Simulation summary

crystal & symmetry & case & method & remark & result \\
\hline
metallic rhodium & #225 & randomly placed interstitial C atoms, 2.9 per 100 lattice sites, atoms at rest, averaged over directions & r2SCAN + Kubo-Greenwood on PBEsol geometries & not checked against measurements & residual (zero-temperature) resistivity 5.1 μΩ·cm; residual electrical resistivity normalized by defect concentration 1.8 μΩ cm per % of sites \\
PbS + S channel of gas-phase PbS2 dissociation & - & - & r2SCAN-D4//ωB97X-D3(BJ) & not checked against measurements & ΔE_diss(0 K) 1.92 eV \\